| Crystal | Symmetry | Theory | net magnetic moment μ [Bohr magnetons per atom] |
|---|---|---|---|
| ordered MgTe₀.₈Se₀.₂ | P3m1, #156 | r2SCAN+rVV10 | 0.00 |